Simulation summary

- Ga2SbB2P5 in Cm: DFT-r2SCAN mean atomic volume 19 Å3/atom
- BSeCl in #38, -1% uniaxial strain along [010]: r²SCAN+D3(BJ) strain energy 0.121 meV atom⁻¹, longitudinal stress in uniaxial tension (+) or compression (−) -0.161 GPa